DFT results

Crystal; Case; Theory; Remark; ¹¹⁵In NMR quadrupolar coupling parameter C_Q [MHz]; Quadrupole asymmetry parameter η
a-InGaZnO4 at a low density of 5.24 g/cm³; "In atom (with a share of the trapped electrons; neighbours O at 2.12, 2.27 and 2.35 Å; nearest metal Zn at 3.06 Å; 4.08 Å from the defect) at interstitial H (charge -1; as a hydroxyl; nearest metals Ga at 2.4 Å, Zn at 2.8 Å, In at 2.9 Å, Ga at 3.0 Å and Ga at 3.2 Å)"; LAK on r2SCAN geometries; "such values missed their lab check, which had only other elements; a learned potential made the glass; it may ionize in a larger cell; metals trap two of the electrons, and in HSE06 such forms are almost never as stable as charge +1; includes a lasting rearrangement of the glass"; -314; 0.63